Calculations on La$_2$Ir$_5$B$_4$ [Fmmm] with r²SCAN yield a net spin moment of 0.0 Bohr magnetons per atom.

Calculations on tungsten sulfoselenide (WSeS) [R3m] with GGA-PBE yield a net spin moment of 0.0 Bohr magnetons per atom.

Calculations on LiMnIrSb [F$\bar{4}$3m] with r²SCAN yield a net spin moment of 1.0 Bohr magnetons per atom.

Calculations on Ba(O2)3 [C2/c] with r²SCAN yield a net spin moment of 0.6 Bohr magnetons per atom.

With r2SCANh, we obtain for NaCa$_2$Ta$_3$O$_{10}$ [I$\bar{4}$m2] a net spin moment of 0.0 Bohr magnetons per atom.

With GGA-PBE, we obtain for YBiSe$_3$ [P2$_1$/m] a net spin moment of 0.0 Bohr magnetons per atom.

Calculations on RbGd$_2$CuSe$_4$ [Cmcm] with r²SCAN yield a net spin moment of 0.0 Bohr magnetons per atom.

With r2SCAN+D4, we obtain for tetragonal germanium arsenide a net spin moment of 0.0 Bohr magnetons per atom.

Calculations on KCu$_4$S$_3$ [P4/mmm] with r2SCAN+rVV10 yield a net spin moment of 0.0 Bohr magnetons per atom.

With r²SCAN, we obtain for ScTi$_2$MnRu$_4$ [I4$_1$/amd] a net spin moment of 0.0 Bohr magnetons per atom.

With HSE, we obtain for BaLu2S4 [Pnma] a net spin moment of 0.0 Bohr magnetons per atom.

With r²SCAN, we obtain for KNa5O3 [P-3m1] a net spin moment of 0.0 Bohr magnetons per atom.

With r²SCAN, we obtain for CsLuCd$_3$S$_5$ [R3m] a net spin moment of 0.0 Bohr magnetons per atom.

Calculations on LaSb2O5N [Cm] with HSE yield a net spin moment of 0.0 Bohr magnetons per atom.

With r2SCAN+U, we obtain for WIBr$_2$ [Cmcm] a net spin moment of 0.0 Bohr magnetons per atom.

Calculations on PdVO3(SO4) [P21] with r2SCAN+rVV10 yield a net spin moment of 0.0 Bohr magnetons per atom.